First-principles data

We ran HSE06 hybrid DFT on Pb3Be2S5 (I4/mmm) and found that its calculated band gap is 1.1 eV.
When Cd₂Ge₃ (C2/m, no. 12) is calculated with HSE12s, the calculated band gap is 0.0 eV.
When HgPbS₂ (P2₁/m, no. 11) is calculated with rVV10, the calculated band gap is 0.4 eV.
When BiIn₅Se₉ (Cm, no. 8) is calculated with rev-vdW-DF2, the calculated band gap is 0.6 eV.
When ordered HgBeSe₀.₅Te₁.₅ (P3m1, no. 156) (+2.4% biaxial strain parallel to (101̄0), zero out-of-plane strain) is calculated with HSE06 hybrid DFT, the calculated band gap is 0.3 eV.
When TaLaN₂O (Fmmm, no. 69) (Fmmm symmetry prior to relaxation) is calculated with HSE06 hybrid DFT, the calculated band gap is 1.6 eV. Experimentally, TaLaN2O (phase not stated) has an optical gap of 2.0 eV (powder, diffuse reflectance onset).
We ran PBE0-1/3+SOC on ordered Cd₀.₅Hg₀.₅S₀.₂₅Te₀.₇₅ (P3m1, no. 156) (+1% (0001) biaxial strain) and found that its calculated band gap is 1.1 eV.
We ran HSE06 hybrid DFT on TaMo₃Se₈ (P3̄m1, no. 164) and found that its calculated band gap is 0.0 eV.